DFT results

Calculations on MgZn6Te7 (R3m) (+1.5% biaxial strain in the (11-20) plane) with r²SCAN yield a unit cell dimension c of 76.01 angstrom, a theoretical density of 5.207 g cm⁻³, a mean NN distance of 2.674 angstrom, a shortest bond length from Mg to its first coordination sphere of 2.744 angstrom, a d_max from Mg to its first coordination shell of 2.833 angstrom and a lattice strain Δd/d0 of the (11-20) planes of -1.000 %.
With LDA, we obtain for Zr3Au2In (P4/mmm) (+2% uniaxial strain along [001], other dimensions held) (remark: doubtful) an E_strain of 4.752 meV per atom.
With vdW-DF, we obtain for V2CrTe6 (C2/m) a computed E_gap of 0.00 eV.
Calculations on K2O (P4_2/mnm) with MACE-MPA-0 (machine-learned potential) (remark: without LO-TO splitting) yield a maximum zone-center phonon frequency (no LO-TO splitting) of 259 cm-1.